First-principles data

PET-OMat-S+D3(BJ) (machine-learned potential) predicts that GeSe2 [P41212] has a volume of 25.9 Å³/atom.

SevenNet-l3i5 (machine-learned potential) predicts that V3GeSi5 [I4mm, tetragonal] (remark: without LO-TO splitting) has a highest zone-center phonon of 386 cm-1.